PBEsol ΔSCF on HSE06 geometries run on SiO2 on relaxed Si0.25Ge0.75(001), Ge atom (bonded to 1 Si at 2.41 Å and 3 Ge at 2.44 to 2.48 Å; 1.9 Å into the Si0.25Ge0.75 from the interface) in a stack (remark: atoms' shifts narrowly missed their lab check; one small model of the interface; the alloy is an ordered stand-in) finished: Ge 2p core-level shift with respect to the mean binding energy in the Si0.25Ge0.75 interior = -0.01 eV, Ge 2p core-level shift in the initial-state approximation, referenced to the mean line inside the Si0.25Ge0.75 = -0.05 eV, electronic relaxation contribution to the Ge 2p BE shift from the average over interior germanium atoms of the Si0.25Ge0.75 = 0.04 eV
B2GP-PLYP-D3(BJ)//ωB97X-D3(BJ) run on gas-phase ion-pair formation e⁻ + Ni(CO)(PMe3) → Ni(PMe3)⁻ (as loosely held pieces) + CO⁺ + e⁻ (remark: not checked against measurements; the double hybrid and the other functionals disagree) finished: 0 K thermochemical limit for the reaction = 17.75 eV
scalar-relativistic CCSD(T) run on isolated neutral Mn–Ba atom pair, lowest electronic state found, relative to the separate atoms (remark: not checked against measurements) finished: interatomic potential energy U(r) at r = 0.4 Å = 4083.3 eV, interatomic potential energy U(r) at r = 0.45 Å = 2919.9 eV, interatomic potential energy U(r) at r = 0.5 Å = 2086.9 eV, interatomic potential energy U(r) at r = 0.6 Å = 1126.0 eV, interatomic potential energy U(r) at r = 0.7 Å = 661.6 eV, interatomic potential energy U(r) at r = 0.8 Å = 409.1 eV
r2SCAN-D4//ωB97X-D3(BJ) run on gas-phase ion-pair formation e⁻ + GeMe3(OH) → GeMe3⁺ + OH⁻ + e⁻ (remark: not checked against measurements) finished: 0 K thermochemical limit for the reaction = 9.14 eV
r2SCAN-D4//ωB97X-D3(BJ) run on gaseous PdO(OH), name: hydroxooxopalladium (remark: not checked against measurements) finished: vertical IE = 10.04 eV, adiabatic ionization energy (AIE) = 10.03 eV, electron affinity (vertical) = 2.54 eV, adiabatic electron affinity Eea = 2.61 eV, anion vertical electron detachment energy (VEDE) = 2.68 eV
PBEsol (partly with r2SCAN force constants) + T-matrix and Boltzmann transport run on β-trisilicon tetranitride, point defect Er_Si, charge -1, no free-carrier scattering, 1e20 defects/cm³, averaged over directions (remark: the same calculation in r2SCAN missed its lab check on dopants that give free carriers; the defect's scattering is probably a little low; this method makes the pure crystal's conductivity far too high; a defect's relative effect may be much too large) finished: decrease in the lattice contribution to the thermal conductivity at 300 K = 74 %
PBEsol run on 2-atom Rh cluster on the bare RuAl(110) surface, unreacted with the surface (remark: the same calculation in r2SCAN+rVV10 missed its lab check) finished: energy of the heaped or upright form less the flat-lying form = 3.31 eV
ωB97M-V//ωB97X-D3(BJ) run on gas-phase dissociative electron attachment e⁻ + Ge(NMe2)4 → Ge(NMe2)3⁻ + NMe2 (remark: not checked against measurements) finished: 0 K thermochemical limit for the reaction = 1.26 eV
rev-vdW-DF2 run on AlH3(N(CH3)3) adsorbed on Mo(110) precovered with 5.3 Br per nm², 1.12 nm² cell (remark: this method missed its lab check on clean surfaces; the layer rearranges into a higher form than its reference, and a lower one may exist; it may split as it lands) finished: Ead (negative = bound) = -2.87 eV
B2GP-PLYP-D3(BJ)//ωB97X-D3(BJ) run on gas-phase dissociative ionization e⁻ + Hf(NH2)(NMe2)2 → Hf(NMe2)2 + NH2⁺ + 2 e⁻ (remark: not checked against measurements) finished: 0 K thermochemical limit for the reaction = 15.34 eV
HSE06 run on amorphous Sn-Zn oxide (Sn:Zn = 2:1) (remark: a learned potential made the glass; not checked against measurements) finished: mean electron effective mass, me* = 0.243 mₑ
rev-vdW-DF2 run on CHCHCCHCHC* → CCHCHCCHC* + H* on Co(0001) (remark: not checked against measurements) finished: reaction energy relative to isolated adsorbed species, without coadsorbate interactions = -0.01 eV
RPBE on rescaled rev-vdW-DF2 geometries run on Ru in place of one Pd atom in the top plane of the Pd(111) surface (remark: the same calculation in rev-vdW-DF2 missed its lab check on pure metals; magnetic, but relaxed without spin) finished: Ru_Pd defect formation energy with chemical potentials from solid Ru and solid Pd = 1.01 eV, impurity segregation energy, E(this site) − E(same site type 4.5 Å deep) = 0.45 eV
HSE06 run on V_O in a-In-Ga-Zn-O (In:Ga:Zn = 3:2:1), mean over 4 sites with 2 In + 1 Ga + 1 Zn around the O site, Fermi level at the conduction band minimum, against ½O2 (remark: a learned potential made the glass; not checked against measurements; some of its traps are shallow in r2SCAN, and may ionise in a larger cell) finished: E_f (q = 0) = 3.92 eV
ωB97X-D3(BJ) run on gaseous Ni(MeCp)H⁻, doublet, anion of: hydrido(methylcyclopentadienyl)nickel finished: zero-point energy = 3.116 eV
r2SCAN+rVV10 run on Al2SiO5 (amorphous), one H2O molecule, at one cell's lowest site, centred 2.35 Å from the nearest atom of the undisturbed glass, closest contact H to O 1.55 Å (remark: not checked against measurements; a learned potential made the glass; for the intact gas, which may also react with the glass) finished: gas insertion energy E_ins (w.r.t. the free gas, negative for binding) = -1.25 eV, change in zero-point energy on dissolution = 0.11 eV